When Cu2ZrSeS2 (space group Cm) is calculated with AM05 (remark: doubtful: it includes the strain energy of another functional's geometry), the energy of mixing from Cu2ZrS3 and Cu2ZrSe3 in the C2/m structure is -0.148 meV/atom.